First-principles data

| formula | symmetry | case | method | remark | result |
|---|---|---|---|---|---|
| Cu3AgGa2Al2Te8 | C2 | +0.8% biaxial strain in the (001) plane | SevenNet-l3i5 (machine-learned potential) | - | volume 29.2 A^3/atom |
| trigonal SnHf4S8Te2 | No. 156 | - | rVV10 | without LO-TO splitting | highest-frequency Γ mode without LO–TO splitting 312 cm-1 |